Computed values

Os impurity in TiC (Fm-3m, no. 225) (chemical-potential range limited by precipitation of the pure elements or by vacancies forming spontaneously, without other compounds as competing phases) was studied in RPBE on r2SCAN geometries (remark: the same calculation in r2SCAN missed its lab check; this route is in doubt), where its equilibrium activation energy of diffusion by Ti vacancies, from its most stable site (Ti-rich) equals 9.29 eV, its equilibrium activation energy of diffusion by C vacancies, from its most stable site (Ti-rich) equals 5.31 eV, its equilibrium activation energy of diffusion by Ti vacancies, from its most stable site (C-rich) equals 8.79 eV and its equilibrium activation energy of diffusion by C vacancies, from its most stable site (C-rich) equals 6.81 eV.
Within DFT (r2SCAN), Rh impurity in TiN (Fm-3m, no. 225) (chemical-potential range limited by precipitation of the pure elements or by vacancies forming spontaneously, without other compounds as competing phases) (remark: this method missed its lab check) is found to have an equilibrium activation energy of diffusion by Ti vacancies, from its most stable site (Ti-rich) of 5.86 eV, an equilibrium activation energy of diffusion by N vacancies, from its most stable site (Ti-rich) of 3.37 eV, an equilibrium activation energy of diffusion by Ti vacancies, from its most stable site (N-rich) of 2.79 eV and an equilibrium activation energy of diffusion by N vacancies, from its most stable site (N-rich) of 9.16 eV.
La impurity in TiRu (Pm-3m, no. 221) (chemical-potential range limited by precipitation of the pure elements or by vacancies forming spontaneously, without other compounds as competing phases) was studied in DFT (r2SCAN) (remark: this method missed its lab check; this route is in doubt), where its equilibrium activation energy of diffusion by Ti vacancies, from its most stable site (Ru-rich) equals 4.25 eV and its equilibrium activation energy of diffusion by Ti vacancies, from its most stable site (Ti-rich) equals 5.94 eV.
Dissolved Zr in TiSi2 (Cmcm) (rich limits set by the pure elements or spontaneous vacancies, ignoring other compounds) was studied in optB86b-vdW on r2SCAN geometries (remark: the same calculation in r2SCAN missed its lab check; this route is in doubt), where its equilibrium activation energy of diffusion by Ti vacancies, from its most stable site (Ti-rich) equals 8.09 eV and its equilibrium activation energy of diffusion by Ti vacancies, from its most stable site (Si-rich) equals 6.39 eV.